First-principles data

| Compound | Case | Theory | Remark | Isotropic ⁷³Ge hyperfine coupling a [MHz] | Axial ⁷³Ge hyperfine coupling b (A∥ = a + 2b) [MHz] |
|---|---|---|---|---|---|
| diamond-cubic germanium | carbon at a substitutional site neighboring nitrogen at a substitutional site, at the measured lattice, charge -2, spin 1/2, about C1 symmetry, nucleus: Ge with 4 Ge at 2.46 to 2.52 Å, 5.59 Å from the atom with the most spin | r2SCAN on HSE06 geometries | probably depends on the cell's size; the isotropic part lacks core polarization | -14.6 | -1.59 |